r2SCAN-D4//ωB97X-D3(BJ) predicts that dissociative electron ionisation of an isolated ClF₄ molecule giving neutral ClF₃, F⁺ and 2 outgoing electrons (remark: not checked against measurements) has a minimum energy thermochemically required for the reaction at 0 K of 18.68 eV.
B2GP-PLYP-D3(BJ)//ωB97X-D3(BJ) predicts that the gas-phase dissociative electron attachment e⁻ + SbH2(SH) → SbH2⁻ + SH (remark: not checked against measurements) has a minimum energy thermochemically required for the reaction at 0 K of 1.23 eV.
r2SCAN-D4//ωB97X-D3(BJ) predicts that the gas-phase dissociative electron attachment e⁻ + CH2=CMeCOOMe → CH3C(CH2)CO2⁻ + CH3 (parent molecule: methyl methacrylate) (remark: not checked against measurements) has a minimum energy thermochemically required for the reaction at 0 K of 0.15 eV.
B2GP-PLYP-D3(BJ)//ωB97X-D3(BJ) predicts that the gas-phase dipolar dissociation e⁻ + Pt(CO)₃(NH₃) → Pt(CO)₃⁻ + NH₃⁺ + e⁻ (remark: not checked against measurements) has a minimum energy thermochemically required for the reaction at 0 K of 9.00 eV.
r2SCAN-D4//ωB97X-D3(BJ) gives the gas-phase ion-pair formation e⁻ + BCpCl2 → BCl2⁺ + Cp⁻ + e⁻ (remark: not checked against measurements) a minimum energy thermochemically required for the reaction at 0 K of 9.10 eV.
PBE0-D3(BJ)//ωB97X-D3(BJ) predicts that dissociative electron ionisation of an isolated VOF molecule giving neutral VF, O⁺ and 2 outgoing electrons (remark: not checked against measurements) has a minimum energy thermochemically required for the reaction at 0 K of 19.97 eV.
r2SCAN-D4//ωB97X-D3(BJ) gives the polar dissociation of an isolated MoSF₂ molecule to MoF₂⁺ and S⁻ by electron impact (remark: not checked against measurements) a minimum energy thermochemically required for the reaction at 0 K of 11.61 eV.
CCSD(T)//ωB97X-D3(BJ) predicts that dissociative electron capture by Ga(NCO)₂ in the gas phase giving Ga(NCO) + NCO⁻ (remark: not checked against measurements) has a minimum energy thermochemically required for the reaction at 0 K of -1.54 eV.